Calculated properties

Within DFT-r2SCAN, Li₅FePd₆ (No. 71) is found to have an average volume per atom of 13.1 Å3/atom.

Within DFT-r2SCAN, the BiGaO₃(101̄0) surface (No. 160) is found to have an E_surf of 0.94 J m-2.